DFT results

According to DD-RSH-CAM+SOC, Ag5Ba2LaSSe5 (No. 8) has a theoretical smallest direct gap of 2.437 eV.